Simulation summary

1. gallium(III) antimonide in F4̄3m, Mg_Ga at the Sb core of the 90° Shockley partial dislocation, Burgers vector 1/6⟨112⟩, line along ⟨110⟩, glide plane (111), core structure: glide set, with the double-period reconstruction, one defect per 17.3 Å of line: r2SCAN d_min(Mg–X) in bulk, X = any neighboring atom, charge state -1 2.74 angstrom, Lowdin charge of Mg, bulk defect in charge state -1 1.35 e
2. out-diffusion of N toward the ferromagnetic Ni(111) surface, 2 N adatoms per cell (4.2 nm⁻²), the most weakly bound one resurfacing from its preferred site at most 2.15 Å deep to its preferred surface site while the rest remain adsorbed: r2SCAN+rVV10 on rescaled rev-vdW-DF2 geometries (remark: not checked against measurements; the saddle leads to a state with another adatom moved) overall activation barrier Ea (not ZPE-corrected) 0.42 eV
3. amorphous gallium-zinc oxide (1:5 Ga:Zn), Zn atom (bonded to 4 O; 3.93 Å from the defect) (the lower in coupling of 2 such) at an O vacancy holding one H (charge +1; as H on metal; the missing O was bonded to 1 Ga and 3 Zn; nearest metals Zn at 1.7 Å, Zn at 2.1 Å, Zn at 2.2 Å, Ga at 3.0 Å and Zn at 3.4 Å): HSE06 on r2SCAN geometries (remark: such values missed their lab check; a learned potential made the glass) C_Q(⁶⁷Zn) -16.6 MHz
4. wurtzite GaN in P63mc, As on N's site next to Be on Ga's site, in its lowest form at each charge: HSE06 (remark: not checked against measurements) lowest principal value of the defect elastic dipole, q = -1, Fermi energy at the valence-band maximum (expansion positive) 9.4 eV, middle of the three eigenvalues of the elastic dipole P, charge state q = -1, Fermi level pinned at the VBM, P > 0 for expansion 11.9 eV, highest principal component of the elastic dipole tensor, P_max (charge state -1, Fermi level at the valence band maximum, positive for expansion of the host) 14.6 eV
5. wolfram in Pm3̄n, Ge dissolved: PBEsol on r2SCAN geometries (remark: the same calculation in r2SCAN missed its lab check on differences between solutes) equilibrium activation energy for diffusion by the vacancy mechanism, relative to its most stable site 6.09 eV
6. monoclinic HfO2 in P21/c, F on O's site next to Sc on Hf's site, in its lowest form at each charge: r2SCAN (remark: one charge would lose its carrier to a band; not checked against measurements) trap level Et − Ev (0/-) 4.81 eV, rate of change with pressure of ET − EV for the (0/-1) level 18 meV/GPa, pressure coefficient of the energy separation from the (0/-1) level up to the CBM -13 meV/GPa
7. amorphous indium-gallium oxide (2:1 In:Ga), In atom (bonded to 6 O at 2.08 to 2.36 Å) (the lower in coupling of 2 such), quenched structure 4, no defects: r2SCAN (remark: such values missed their lab check, which had only other elements; a learned potential made the glass) nuclear quadrupole interaction constant C_Q(¹¹⁵In) -164 MHz, quadrupolar asymmetry parameter ηQ 0.40
8. inward diffusion of N at the Al-terminated NiAl(100) surface, the most weakly bound atom of an adsorbed layer of 10.6 N atoms/nm² (7 per cell), with the others left on the surface, from its most stable site up to 2.15 Å deep to that 2.15 to 4.3 Å deep: rev-vdW-DF2 (remark: not checked against measurements; metastable, as a structure with another adatom moved lies lower; not the effective barrier, as the route passes a lower minimum that would trap the atom) saddle-point energy relative to the initial site, ZPE not included 3.33 eV
9. a free-standing (010) film of 6 cation layers cut from polar orthorhombic (Pca21) HfO2, polar axis c, 2×1 cell, bare, doped with 2 Gd for Hf and 1 O vacancy per 53 Å² cell, dopants in the middle layers: one-shot HSE06 on r2SCAN+rVV10 orbitals and geometries (remark: not checked against measurements; includes the doped film's leaving its phase) solution energy relative to bixbyite Gd₂O₃ and monoclinic HfO₂ -0.382 eV per Gd
10. an adatom of Ti on free-standing monolayer WSe2 (2H) under 2% biaxial compression: HSE06 (remark: the same atoms are lower as another defect; not checked against measurements) neutral formation energy referenced to hcp Ti 3.12 eV
11. COOH adsorbed on Mo(110) precovered with 1.1 PhMe per nm², 1.75 nm² surface supercell: optB88-vdW//rev-vdW-DF2 (remark: the same calculation in rev-vdW-DF2 missed its lab check on clean surfaces; the clean surface's cell may differ in width) weakening of adsorption relative to the clean surface (positive if weaker) -0.05 eV
12. gas-phase ligand exchange Ir(acac)(cod) + SiH(CH3)3 → IrH(cod) + Si(CH3)3(OC(CH3)(CHC(CH3)(O))), acac: acetylacetonate, cod: 1,5-cyclooctadiene: PBE0-D3(BJ) on a saddle from the learned potential OrbMol-v2 (remark: not checked against measurements; DFT didn't confirm this saddle) TS electronic energy relative to the isolated reactants (singlet surface, step 1 of 2) -1.6 kJ mol⁻¹
13. otherwise clean GaP(110), reaction AsH3(g) + CH3* → AsH2* + CH4(g) (exchange with a surface group; the molecule's H atom bonds to the surface group's C atom, and the rest of the molecule stays on the surface) at a surface Ga atom, adsorbate on an adjacent P: H, cell area: 1.25 nm²: rev-vdW-DF2//r2SCAN+rVV10 (remark: not checked against measurements) reactant adsorption energy (negative if bound) -0.67 eV, ΔE from infinitely separated reactants to infinitely separated products -0.87 eV, relative energy of the adsorbed product state before desorption (separated reactants = 0) -1.06 eV, volatile by-product desorption energy 0.20 eV
14. a-In–Ga–Zn–O with cation ratio In:Ga:Zn = 2:1:1, In atom (bonded to 5 O; 3.33 Å from the defect) at an O vacancy (charge +2; the missing O was bonded to 1 In and 2 Ga; nearest metals Ga at 1.7 Å, Ga at 2.2 Å, In at 2.3 Å, Zn at 3.1 Å and In at 3.3 Å): r2SCAN (remark: such values missed their lab check, which had only other elements; a learned potential made the glass; includes a lasting rearrangement of the glass) nuclear quadrupole interaction constant C_Q(¹¹⁵In) 108 MHz, quadrupolar asymmetry parameter ηQ 0.85
15. cubic boron monophosphide, As_B, neutral charge state: HSE06 (partly with r2SCAN force constants) + T-matrix (remark: not checked against measurements; rough, as its electronic state depends on the k-points; the force constants are rough) lowest frequency of resonant phonon scattering, identified from phase shifts, sharp or broad 3.4 THz
16. IGZO in R3m, B_In, charge state +3, 1 unpaired e⁻, B relaxed off-site, ordered model, free-carrier scattering excluded, Nd = 1×10²⁰ cm⁻³, averaged over directions: r2SCAN + T-matrix and Boltzmann transport (remark: this method missed its lab check on dopants that give free carriers; the defect's scattering is probably a little low; leaves out scattering by the defect's spin or reorientation; the real, disordered material conducts heat much less well) κL (300 K, boundary MFP 20 nm) 4.23 W/(m·K), κL (300 K, boundary MFP 100 nm) 6.40 W/(m·K), κL (300 K, boundary MFP 1000 nm) 9.86 W/(m·K)
17. near-interface V_O, SiO₂ on the polar faces of Al₀.₂₅Ga₀.₇₅N, 3.0 Å into the amorphous SiO2 from interface 1, the metal face, (0001), of Al0.25Ga0.75N against SiO2, total charge 0, reaction: Si-Si + H2O → Si-OH + H-Si: HSE06 + transition-state theory with a kT/h prefactor (remark: one path at one site in one model; the molecule starts bonded to another atom; may include a change elsewhere in the stack; more than one step, with one saddle converged; not checked against measurements) lg(kf/s⁻¹), ZPE-corrected, at 125 °C -29.3, lg(kf/s⁻¹), ZPE-corrected, at 400 °C -11.8
18. V_O defect in the interface region of a-La₂O₃ on a-SiO₂, depth 4.1 Å in a-La₂O₃ from interface 1, site with 4 La bonds, Fermi level at the a-La₂O₃ valence-band maximum, referenced to O₂ molecules: r2SCAN (remark: one site in one model; not checked against measurements) formation energy (q = +1) 2.81 eV
19. gaseous Sc(CH3NC(CH2)NCH3)(Me-amd)2, Me-amd: N,N'-dimethylacetamidinate: ωB97M-V//ωB97X-D3(BJ) ground-state spin multiplicity (2S+1) 2
20. amorphous In-Ga oxide (In:Ga = 1:1), In atom (bonded to 5 O; 2.99 Å from the defect) at an O vacancy holding two H (charge +2; as one H on metal and a hydroxyl; the missing O was bonded to 2 In and 2 Ga; nearest metals Ga at 2.0 Å, In at 2.3 Å, Ga at 2.3 Å, In at 3.0 Å and In at 3.3 Å): HSE06 on r2SCAN geometries (remark: such values missed their lab check, which had only other elements; a learned potential made the glass; the sign means little, as η is near 1) nuclear quadrupole interaction constant C_Q(¹¹⁵In) 252 MHz
21. 4H-SiC(0001) surface with each topmost Si atom terminated by one H, band of the Si-H stretch of SiH bonded to three C (5 modes per cell) at the reacting site before the step Si-H* + Hf(NMe2)4 → Si-Hf(NMe2)3* + HNMe2, 1.0 nm² supercell: PBEsol (remark: not checked against measurements; rough, from few k-points) infrared intensity per cell, sum of the two in-plane polarizations 0.0 km/mol
22. a-In–Ga–Zn–O with cation ratio In:Ga:Zn = 1:3:2, In atom (bonded to 4 O; to 5 O without the defect; 2.34 Å from the defect) at an O vacancy (charge 0; the missing O was bonded to 2 In, 1 Ga and 1 Zn; nearest metals In at 1.8 Å, Zn at 1.9 Å, In at 2.3 Å, Zn at 3.2 Å and Ga at 3.2 Å): r2SCAN (remark: not checked against measurements; a learned potential made the glass; includes a lasting rearrangement of the glass; with the core hole its sign may differ) initial-state indium 1s core-electron binding energy minus its mean value in the film without defects 0.08 eV, initial-state In 1s core-level binding energy shift relative to the same atom in the defect-free structure 0.34 eV
23. hafnium disilicide in Cmcm, (Cᵢ–V_Hf) defect complex: PBEsol + defect scattering theory (remark: not checked against measurements) isotropic average of the dilute-limit defect resistivity per at.% 74.8 μΩ cm per at.%
24. hafnium zirconate in Pc, Sb_Hf, N↑ − N↓ equivalent to 1 μB at q = 0 and 0 μB at q = -1: HSE06 (remark: one charge is never the lowest (negative U); the host also self-traps holes; such values missed their lab check) PL band width W(0 K) for hole capture by the -1 state 0.54 eV
25. hydroxylated wurtzite ZnO(0001), with 5.6 bridging OH per nm², reaction O-GaCl2* + H2O → O-GaCl(OH)* + HCl (co-reactant's ligand exchange; following O-H* + GaCl3 → O-GaCl2* + HCl; the grafted Ga is bonded to one O and one OH of the surface), 1.08 nm² cell: HSE06-D3(BJ)//r2SCAN+rVV10 (remark: r2SCAN+rVV10 missed its lab check on barriers; the barrier may be largely the molecule's release from another site; the polar slab has an unscreened field; the products lie above the transition state; the reference surface relaxed to a lower form; the saddle covers only part of the step) activation barrier from the adsorbed state 1.49 eV, saddle-point energy relative to the separated reactants 0.32 eV
26. interstitial H near the interface of HfO2 on GaAs(110), 6.2 Å into the GaAs from interface 2, the lower (110) face of GaAs against HfO2, bonded to 1 As + 1 Ga at charge +1, bonded to 1 Ga at charge -1: r2SCAN (remark: one site in one model; its depth differs with its charge; the same calculation in HSE06 missed its lab check) U_eff (q = 0) -0.78 eV
27. conversion of adsorbed CHCHCHCCHCH and adsorbed oxygen into adsorbed CHCHCCHCHC and adsorbed OH on Rh(100): harmonic transition-state theory on rev-vdW-DF2 (remark: this method missed its lab check on barriers) base-10 logarithm of the per-site forward rate constant in s⁻¹ at 200 °C and unit coverages 6.6, base-10 logarithm of the per-site forward rate constant in s⁻¹ at 300 °C and unit coverages 7.6, base-10 logarithm of the per-site forward rate constant in s⁻¹ at 400 °C and unit coverages 8.3, common logarithm of the rate constant of the back reaction in s⁻¹ per site, at 300 °C and unit coverages 5.9
28. AbA/BcB/CaC/AbA/BcB/AbA-stacked 6-layer MoS₂, anion positions in capital letters, lowest atomic plane first: rev-vdW-DF2 with spin-orbit coupling (remark: not checked against measurements) projected weight of the highest-energy valence band state on layer 6 from the bottom 10 %, CBM at 0.56 of Γ→K vs. vacuum (top surface) -4.691 eV, CBM weight on layer 1 from the bottom 30 %, CBM weight on layer 2 from the bottom 39 %, CBM weight on layer 3 from the bottom 22 %, CBM weight on layer 4 from the bottom 7 %
29. TiRu in Pm3̄m, vacancy-mediated migration of beryllium, replacing ruthenium, with a ruthenium-site vacancy as its partner: optB86b-vdW on r2SCAN geometries (remark: not checked against measurements; a structure wasn't relaxed in its final electronic state) binding energy of the solute–vacancy pair (positive values mean binding) 0.00 eV
30. gas-phase insertion Si(CH3)3(N(CH3)2) + SiHCl → CH3N(CH3)Si(CH3)2SiHClCH3: ωB97X-D3(BJ) d(Si–C) of the broken bond in the product 3.55 angstrom, product Mayer bond order for the broken silicon–carbon bond 0.00, Si-Si distance (new bond in the product) 2.34 Å, Si-Si Mayer bond order (new bond in the product) 0.89, Si–C internuclear separation for the product's new bond 1.87 angstrom, Mayer bond order between the newly bonded Si and C atoms in the product 1.13
31. AlN in P63mc, wurtzite structure, in compression along [2-1-10], other stresses relaxed: r2SCAN (remark: past the first instability in r2SCAN) minimum Christoffel stiffness over all directions and polarizations (14% strain in compression) -1.9 GPa
32. rutile titania in P4₂/mnm, Fe_Ti, N↑ − N↓ equivalent to 5 μB at q = -1 and 4 μB at q = -2: r2SCAN (remark: depends on the cell's size; such values missed their lab check) reorganization energy in charge state -1, from the optimized geometry of charge state -2 0.62 eV, Huang–Rhys factor in charge state -1, starting from the geometry of charge state -2 11, effective phonon frequency ħΩ for charge state -1 in the -1/-2 configuration coordinate diagram 45 meV, effective phonon frequency ħΩ for charge state -2 in the -1/-2 configuration coordinate diagram 38 meV